Simulation summary

PBE run on WMoSe₄, atomically thin sheet finished: mean in-plane stiffness (2D Young's modulus) = 109.0 N/m
PBEsol run on WTe₂, atomically thin sheet finished: mean in-plane stiffness (2D Young's modulus) = 96.84 N/m
PET-MAD-S 1.6 (machine-learned potential) run on SnS₂, atomically thin sheet finished: mean in-plane stiffness (2D Young's modulus) = 67.90 N/m
LDA run on SnO₂, atomically thin sheet finished: mean in-plane stiffness (2D Young's modulus) = 125.5 N/m